| Crystal | Space group | System | Theory | Debye temperature from elastic wave velocities [K] | measured |
|---|---|---|---|---|---|
| SnSi4Ge5 | Imm2 | - | MACE-MPA-0 (machine-learned potential) | 333.6 | - |
| Al3ScZn2O8 | R-3m | - | PBEsol | 699.9 | - |
| B5P2As2Sb | Imm2 | - | SevenNet-l3i5+D3(BJ) (machine-learned potential) | 539.7 | - |
| InSc2BN4 | P2/m | - | PBEsol | 520.9 | - |
| TiHfN2 | P4/mmm | - | PBEsol | 643.2 | - |
| AgLiCl2 | R-3m | - | PBE+D3(BJ) | 229.8 | - |
| LaLuO3 (lanthanum lutetium oxide) | P6_3/mmc | - | PBE | 372.5 | - |
| Li2SbPO6 | R-3 | - | vdW-DF-C09 | 735.4 | - |
| Zn2CdMgTe4 | P-4m2 | - | PBE | 190.7 | - |
| Y2Ge2O7 (yttrium pyrogermanate) | C2/m | using the Y2Si2O7 cell parameters | PBEsol | 320.7 | - |
| Co | Fm-3m | - | PBE+rVV10L | 512.8 | Debye temperature = 410 K (cubic) |
| FePd3 | I4/mmm | - | MACE-MPA-0 (machine-learned potential) | 340.0 | - |